Simulation summary

Crystal & System & Functional & Remark & Result \\
\hline
isolated Mg⁰–Sb⁰ atom pair & lowest-energy spin-unrestricted solution found & scalar-relativistic r²SCAN & the basis may hold a barely bound electron too tightly & net number of unpaired spins (0.4 Å apart) 1 \\
isolated atom of zirconium & spin-unrestricted, lowest state obtained & scalar-relativistic CCSD(T) & - & net number of unpaired spins 2 \\
isolated Co⁰–Br⁰ atom pair & lowest-energy spin-unrestricted solution found & scalar-relativistic r²SCAN & - & net number of unpaired spins (2 Å apart) 2 \\
isolated Mn⁰–Ni⁰ atom pair & lowest-energy spin-unrestricted solution found & scalar-relativistic MP2 & less sure, as one determinant describes the pair poorly; unlike r2SCAN's & net number of unpaired spins (0.5 Å apart) 5; net number of unpaired spins (1.8 Å apart) 7 \\
isolated N⁰–Mg⁰ atom pair & lowest-energy spin-unrestricted solution found & scalar-relativistic r²SCAN & - & net number of unpaired spins (0.3 Å apart) 1; net number of unpaired spins (0.35 Å apart) 1; net number of unpaired spins (0.4 Å apart) 1; net number of unpaired spins (0.45 Å apart) 1; net number of unpaired spins (0.5 Å apart) 1; net number of unpaired spins (0.6 Å apart) 1 \\
an isolated pair of neutral Si and Kr atoms & lowest electronic state found, spin-unrestricted & scalar-relativistic ωB97M-V & unlike r2SCAN's & net number of unpaired spins (0.6 Å apart) 2; net number of unpaired spins (0.7 Å apart) 2 \\
isolated Cl⁰–Cs⁰ atom pair & lowest-energy spin-unrestricted solution found & scalar-relativistic ωB97M-V & unlike r2SCAN's & net number of unpaired spins (1.3 Å apart) 0.00 \\
isolated Mn⁰–I⁰ atom pair & lowest-energy spin-unrestricted solution found & scalar-relativistic MP2 & less sure, as one determinant describes the pair poorly; unlike r2SCAN's & net number of unpaired spins (2 Å apart) 6 \\
isolated Sn⁰–Ir⁰ atom pair & lowest-energy spin-unrestricted solution found & scalar-relativistic r²SCAN & - & net number of unpaired spins (0.4 Å apart) 1; net number of unpaired spins (0.6 Å apart) 1; net number of unpaired spins (0.7 Å apart) 1; net number of unpaired spins (0.8 Å apart) 1; net number of unpaired spins (0.9 Å apart) 1; net number of unpaired spins (1 Å apart) 1 \\
isolated Ti⁰–Ta⁰ atom pair & lowest-energy spin-unrestricted solution found & scalar-relativistic r²SCAN & spin-contaminated, so the true ground state's may differ & net number of unpaired spins (1.5 Å apart) 1; net number of unpaired spins (1.6 Å apart) 1 \\
isolated Tc⁰–I⁰ atom pair & lowest-energy spin-unrestricted solution found & scalar-relativistic ωB97M-V & unlike r2SCAN's & net number of unpaired spins (1.5 Å apart) 0.00; net number of unpaired spins (1.6 Å apart) 4; net number of unpaired spins (2.4 Å apart) 4 \\
isolated Mn⁰–Hg⁰ atom pair & lowest-energy spin-unrestricted solution found & scalar-relativistic LDA & unlike r2SCAN's & net number of unpaired spins (0.6 Å apart) 1; net number of unpaired spins (0.7 Å apart) 1; net number of unpaired spins (0.8 Å apart) 1; net number of unpaired spins (0.9 Å apart) 1; net number of unpaired spins (1.3 Å apart) 3; net number of unpaired spins (1.4 Å apart) 3 \\
isolated Ga⁰–Mo⁰ atom pair & lowest-energy spin-unrestricted solution found & scalar-relativistic r²SCAN & spin-contaminated, so the true ground state's may differ & net number of unpaired spins (2.2 Å apart) 5; net number of unpaired spins (2.4 Å apart) 5 \\
an isolated pair of neutral F and Ne atoms & lowest electronic state found, spin-unrestricted & scalar-relativistic r²SCAN & - & net number of unpaired spins (1.3 Å apart) 1; net number of unpaired spins (1.4 Å apart) 1; net number of unpaired spins (1.5 Å apart) 1; net number of unpaired spins (1.6 Å apart) 1; net number of unpaired spins (1.8 Å apart) 1; net number of unpaired spins (2 Å apart) 1 \\
an isolated pair of neutral C and Os atoms & lowest electronic state found, spin-unrestricted & scalar-relativistic LDA & unlike r2SCAN's & net number of unpaired spins (1.1 Å apart) 0.00 \\
isolated Hg⁰–Pb⁰ atom pair & lowest-energy spin-unrestricted solution found & scalar-relativistic r²SCAN & - & net number of unpaired spins (0.45 Å apart) 0.00; net number of unpaired spins (0.5 Å apart) 0.00; net number of unpaired spins (0.7 Å apart) 0.00; net number of unpaired spins (0.8 Å apart) 0.00; net number of unpaired spins (0.9 Å apart) 0.00; net number of unpaired spins (1 Å apart) 0.00 \\
isolated Ti⁰–Zr⁰ atom pair & lowest-energy spin-unrestricted solution found & scalar-relativistic r²SCAN & spin-contaminated, so the true ground state's may differ & net number of unpaired spins (1.2 Å apart) 0.00; net number of unpaired spins (1.3 Å apart) 0.00; net number of unpaired spins (1.4 Å apart) 0.00; net number of unpaired spins (1.5 Å apart) 0.00; net number of unpaired spins (1.6 Å apart) 0.00 \\
isolated Sc⁰–Sb⁰ atom pair & lowest-energy spin-unrestricted solution found & scalar-relativistic LDA & unlike r2SCAN's & net number of unpaired spins (1.5 Å apart) 0.00 \\
isolated Tl⁰–Pb⁰ atom pair & lowest-energy spin-unrestricted solution found & scalar-relativistic MP2 & unlike r2SCAN's & net number of unpaired spins (2.2 Å apart) 1 \\
isolated Ge⁰–Cs⁰ atom pair & lowest-energy spin-unrestricted solution found & scalar-relativistic ωB97M-V & unlike r2SCAN's & net number of unpaired spins (0.5 Å apart) 3; net number of unpaired spins (0.6 Å apart) 1 \\
isolated Ar⁰–Ga⁰ atom pair & lowest-energy spin-unrestricted solution found & scalar-relativistic r²SCAN & - & net number of unpaired spins (1.8 Å apart) 1; net number of unpaired spins (2 Å apart) 1; net number of unpaired spins (2.2 Å apart) 1; net number of unpaired spins (2.4 Å apart) 1; net number of unpaired spins (2.6 Å apart) 1; net number of unpaired spins (2.8 Å apart) 1 \\
isolated Cu⁰–Ag⁰ atom pair & lowest-energy spin-unrestricted solution found & scalar-relativistic CCSD(T) & unlike r2SCAN's & net number of unpaired spins (1 Å apart) 0.00 \\
an isolated pair of neutral Kr and Cs atoms & lowest electronic state found, spin-unrestricted & scalar-relativistic LDA & unlike r2SCAN's & net number of unpaired spins (1.1 Å apart) 1 \\
isolated Ca⁰–Ta⁰ atom pair & lowest-energy spin-unrestricted solution found & scalar-relativistic ωB97M-V & unlike r2SCAN's & net number of unpaired spins (1.8 Å apart) 1 \\
an isolated pair of neutral B and V atoms & lowest electronic state found, spin-unrestricted & scalar-relativistic r²SCAN & spin-contaminated, so the true ground state's may differ & net number of unpaired spins (0.125 Å apart) 0.00; net number of unpaired spins (0.15 Å apart) 0.00; net number of unpaired spins (0.2 Å apart) 0.00; net number of unpaired spins (0.25 Å apart) 0.00; net number of unpaired spins (0.3 Å apart) 0.00; net number of unpaired spins (0.35 Å apart) 0.00 \\
an isolated pair of neutral V and Ni atoms & lowest electronic state found, spin-unrestricted & scalar-relativistic r²SCAN & spin-contaminated, so the true ground state's may differ & net number of unpaired spins (0.25 Å apart) 1; net number of unpaired spins (0.3 Å apart) 1; net number of unpaired spins (1.8 Å apart) 3; net number of unpaired spins (2 Å apart) 3 \\
isolated Ca⁰–Fe⁰ atom pair & lowest-energy spin-unrestricted solution found & scalar-relativistic Hartree-Fock & unlike r2SCAN's & net number of unpaired spins (2 Å apart) 4 \\
isolated neutral Ca–Ca diatomic system & lowest-energy spin-unrestricted solution found & scalar-relativistic MP2 & less sure, as one determinant describes the pair poorly; unlike r2SCAN's & net number of unpaired spins (0.25 Å apart) 0.00 \\
isolated Ar⁰–Ba⁰ atom pair & lowest-energy spin-unrestricted solution found & scalar-relativistic MP2 & unlike r2SCAN's & net number of unpaired spins (1 Å apart) 0.00; net number of unpaired spins (1.2 Å apart) 0.00; net number of unpaired spins (1.3 Å apart) 2; net number of unpaired spins (1.5 Å apart) 0.00 \\
isolated Ne⁰–La⁰ atom pair & lowest-energy spin-unrestricted solution found & scalar-relativistic r²SCAN & - & net number of unpaired spins (0.2 Å apart) 1; net number of unpaired spins (0.25 Å apart) 1; net number of unpaired spins (0.3 Å apart) 1; net number of unpaired spins (0.35 Å apart) 1; net number of unpaired spins (0.4 Å apart) 1; net number of unpaired spins (0.45 Å apart) 3 \\
isolated B⁰–Si⁰ atom pair & lowest-energy spin-unrestricted solution found & scalar-relativistic LDA & unlike r2SCAN's & net number of unpaired spins (1.5 Å apart) 1 \\
isolated Pd⁰–Bi⁰ atom pair & lowest-energy spin-unrestricted solution found & scalar-relativistic ωB97M-V & unlike r2SCAN's & net number of unpaired spins (0.6 Å apart) 3; net number of unpaired spins (1.3 Å apart) 1; net number of unpaired spins (2.2 Å apart) 3 \\